## tetragonal ordered Ba<sub>2</sub>As<sub>0.5</sub>P<sub>0.5</sub> (space group P4/mmm)
MACE-MPA-0 (machine-learned potential) results
heat of formation: -0.82 eV per atom

## orthorhombic Sb<sub>3</sub>ScTeY<sub>3</sub> (space group Amm2)
PET-OMat-S (machine-learned potential) results
heat of formation: -1.17 eV per atom

## orthorhombic Cr<sub>2</sub>N<sub>5</sub>Ti<sub>3</sub> (space group Immm)
DFT (PBEsol) results
heat of formation: -1.41 eV per atom

## tetragonal ordered Ta<sub>0.8</sub>Nb<sub>0.2</sub>C (space group I4/m)
r²SCAN+SOC results
remark: doubtful: it includes the strain energy of another functional's geometry
heat of formation: -0.73 eV per atom

## monoclinic ordered Ba<sub>0.5</sub>Ca<sub>1.5</sub>LaNbO<sub>6</sub> (space group Pm)
HSE06 hybrid DFT results
heat of formation: -3.14 eV per atom

## monoclinic BaGa<sub>2</sub>GeIn (space group C2)
r2SCAN meta-GGA results
remark: doubtful: it includes the strain energy of another functional's geometry
heat of formation: -0.42 eV per atom

## tetragonal Bi<sub>4</sub>Pt<sub>4</sub>Ti<sub>3</sub> (space group I-42m)
LAK results
remark: doubtful: it includes the strain energy of another functional's geometry
heat of formation: -0.50 eV per atom

## GdPt2Ge2 (space group P4/nmm)
DFT (PBEsol) results
heat of formation: -0.93 eV per atom

## Hf3S (space group I-4)
r2SCAN meta-GGA results
heat of formation: -0.76 eV per atom

## Ti3Ta3GeSi2 (space group P-62m)
HSE06 hybrid DFT results
heat of formation: -0.67 eV per atom

## triclinic ordered In<sub>0.25</sub>Ga<sub>0.75</sub>P<sub>0.25</sub>Sb<sub>0.75</sub> (space group P1)
SCAN+rVV10 results
remark: doubtful: it includes the strain energy of another functional's geometry
heat of formation: -0.14 eV per atom

## Sc8Sn3GeN2 (space group Amm2)
DFT (PBEsol) results
heat of formation: -1.13 eV per atom